r²SCAN+rVV10 predicts that a surface Si atom (bonded to 3 Ge, and to O of the adsorbate; 3.2 Å below the adsorbate-free surface's top heavy atom) beside reacted O2 (split into 2 × O (on Si)) on Cl-terminated Si₀.₅Ge₀.₅(100)-(2×1) (one Cl per dimer atom) (coverage = 0.82/nm2) (remark: one random arrangement of the alloy; other products may be lower) has a minimum Si–Ge bond length of 2.35 Å, a longest Si-Ge bond distance of 2.41 Å and a d(Si–O_ads) of 1.65 Å.